Simulation summary

Task: estimate the an optimally tuned hybrid (PBE-based) result for cubic CsSnCl3 (Pm-3m).
Answer: optimally tuned αSR 41.1 % and spread Ω of the Wannier function used in the optimal tuning 1.41 Å²

Q: What does an optimally tuned hybrid (PBE-based) give for HfBiO3Br (P4/nmm, tetragonal)?
A: The optimally tuned αSR is 37.4 % and the spread Ω of the Wannier function used in the optimal tuning is 2.38 Å².

Task: estimate the an optimally tuned hybrid (PBE-based) result for Hg3AsO4I (Pc, monoclinic).
Answer: optimally tuned αSR 30.3 % and spread Ω of the Wannier function used in the optimal tuning 2.67 Å²

Q: What does an optimally tuned hybrid (PBE-based) give for HgAg2S2 (C2/m, monoclinic)?
A: The optimally tuned αSR is 21.9 % and the spread Ω of the Wannier function used in the optimal tuning is 3.07 Å².

Q: What does an optimally tuned hybrid (PBE-based) give for TiHf2ScN5 (Cm, monoclinic)?
A: The optimally tuned αSR is 13.7 % and the spread Ω of the Wannier function used in the optimal tuning is 1.90 Å².

Task: estimate the an optimally tuned hybrid (PBE-based) result for HfGeBr6 (R-3, rhombohedral).
Answer: optimally tuned αSR 39.9 % and spread Ω of the Wannier function used in the optimal tuning 1.78 Å²

Task: estimate the an optimally tuned hybrid (PBE-based) result for Tl3PS4 (P-1, triclinic).
Answer: optimally tuned αSR 25.8 % and spread Ω of the Wannier function used in the optimal tuning 5.09 Å²

Q: What does an optimally tuned hybrid (PBE-based) give for Ba2CdH6 (P-3m1)?
A: The optimally tuned αSR is 31.3 % and the spread Ω of the Wannier function used in the optimal tuning is 4.34 Å².

Task: estimate the an optimally tuned hybrid (PBE-based) result for Nb2Br7F3 (C2, monoclinic).
Answer: optimally tuned αSR 40.3 % and spread Ω of the Wannier function used in the optimal tuning 1.78 Å²

Q: What does an optimally tuned hybrid (PBE-based) give for AlZn2MgN3 (P2/m, monoclinic)?
A: The optimally tuned αSR is 15.5 % and the spread Ω of the Wannier function used in the optimal tuning is 1.68 Å².

Task: estimate the an optimally tuned hybrid (PBE-based) result for AgLiTe2F10 (P-1, triclinic).
Answer: optimally tuned αSR 48.4 % and spread Ω of the Wannier function used in the optimal tuning 2.01 Å²

Task: estimate the an optimally tuned hybrid (PBE-based) result for RbLiCd3S4 (R3m).
Answer: optimally tuned αSR 40.3 % and spread Ω of the Wannier function used in the optimal tuning 2.06 Å²